Calculated properties

Compound, System, Theory, Remark, Result
Ru(cyclo-CCHCHCHCH)(C2H5)(CO)2* → Ru(C2H5)(CO)2* + cyclo-CCHCHCHCH* on Ru(0001), -, RPBE//rev-vdW-DF2, this method puts whole depositions too far uphill; a ligand is bound by another atom than usual, ΔE of reaction with adsorbates at infinite separation 0.23 eV
SiClI2(ads) → SiClI(ads) + I(ads) on Si-terminated Mo3Si(110), -, rev-vdW-DF2, not checked against measurements, ΔE of reaction with adsorbates at infinite separation 0.08 eV
Si(100) (2×1) reconstructed surface with every dimer atom capped by one H, "reaction BCl3 → BCl2* + Cl*, in-plane cell area 1.18 nm²", optB88-vdW//r2SCAN+rVV10, not checked against measurements, adsorbed-product state energy with respect to the isolated reactants (with annealing of the surface) -0.34 eV
the reaction CH3CCH* → CH3CC* + H* on Si-terminated TaSi2(10-12), -, RPBE//rev-vdW-DF2, not checked against measurements, ΔE of reaction with adsorbates at infinite separation 0.08 eV
the reaction SiCl(CH3)3* → SiCl(CH3)2* + CH3* on Ir(111), -, RPBE//rev-vdW-DF2, not checked against measurements, ΔE of reaction with adsorbates at infinite separation -0.63 eV
the reaction cyclo[C(CH2CH2)CHCHCHCH]* + O* → cyclo[C(CHCH2)CHCHCHCH]* + OH* on Mo(110), -, rev-vdW-DF2, not checked against measurements, ΔE of reaction with adsorbates at infinite separation 0.23 eV
amorphous HfO2 with 6.7 OH per nm², "reaction iPrOH → OiPr* + H* (by O-H scission; iPrOH = isopropanol), 1.19 nm² cell", optB88-vdW//r2SCAN+rVV10, not checked against measurements; one patch of a glass that a learned potential made, "reaction energy with the products still adsorbed, referenced to the separated reactants -1.08 eV"
"H-covered 4H-SiC(000-1) with bilayer steps, apart from the reacting sites", "reaction H(g) + NH2* → NH* + H2(g) (abstraction by a radical) at a surface Si atom at a step's edge, neighbouring Si site occupied by H, cell area 2.62 nm²", HSE06-D3(BJ)//r2SCAN+rVV10, not checked against measurements, ΔE_rxn from the separated reactants to the separated products 0.34 eV
CH3CH2CH2CH3(ads) → CH3CH2CH2CH2(ads) + H(ads) on the Rh(211) surface, -, r2SCAN+rVV10//rev-vdW-DF2, not checked against measurements; the slab's lower magnetic state isn't used, ΔE of reaction with adsorbates at infinite separation -0.35 eV
CH3C(CH2)CH3(ads) → CH3C(CH)CH3(ads) + H(ads) on the Cu(111) surface, -, RPBE//rev-vdW-DF2, not checked against measurements, ΔE of reaction with adsorbates at infinite separation 0.81 eV
bare TiN(100) surface, "reaction SiMe3(NHSiMe3) → hmds* + H* (by N-H scission, with the H going to the surface's N; SiMe3(NHSiMe3) = hexamethyldisilazane), in-plane cell area 1.16 nm²", r2SCAN+rVV10, not checked against measurements, "reaction energy with the products still adsorbed, referenced to the separated reactants -0.45 eV"
CH3N(CH2)CH2CH2N(CH3)CH3* → CH3N(CH)CH2CH2N(CH3)CH3* + H* on Al/Co-terminated CoAl(110), -, RPBE//rev-vdW-DF2, not checked against measurements, ΔE of reaction with adsorbates at infinite separation -0.61 eV
amorphous SiO2 with 4.1 OH/nm², "reaction O-[C3H9Si]* + Ru(EtCp)2 → O-Ru(EtCp)* + [C3H9Si]EtCp (Ru(EtCp)2 = bis(ethylcyclopentadienyl)ruthenium) at a full inhibitor layer of (dimethylamino)trimethylsilane (bound by SiMe3(NMe2) + H* → SiC3H9* + C2H7N; 2.8 per nm²), less one molecule per cell,, in-plane cell area 1.45 nm²", ωB97M-V//r2SCAN+rVV10, not checked against measurements; one patch of a glass that a learned potential made; the slab has a lower form, "reaction energy with the products still adsorbed, referenced to the separated reactants 2.75 eV"
"cleavage of chlorine from surface-bound MoO2Cl2, with MoO2Cl and Cl both staying adsorbed, on tetragonal MoSi2(112) terminated by silicon", -, rev-vdW-DF2, this method puts whole depositions too far uphill; the surface itself rearranges, ΔE of reaction with adsorbates at infinite separation -1.05 eV
Si2H6* + I* → SiH3SiH2* + HI* on the Si-terminated TiSi(210) surface (b < c < a), -, r2SCAN+rVV10//rev-vdW-DF2, not checked against measurements; an adsorbate has partly split, ΔE of reaction with adsorbates at infinite separation 0.84 eV
"NH3* + I* → NH2* + HI* on Si-terminated RhSi(011) (MnP-type, b < a < c)", -, rev-vdW-DF2, not checked against measurements, ΔE of reaction with adsorbates at infinite separation 1.24 eV
W(110) with its terrace covered by 0.9 I per nm², "etch step *WI3 + *I → WI4(g) (the W is an adatom, and takes I from the terrace), 1.13 nm² slab cell", r2SCAN+rVV10, not checked against measurements; the initial surface has a lower form; the open-shell product is less sure, reaction energy to the separated products 8.01 eV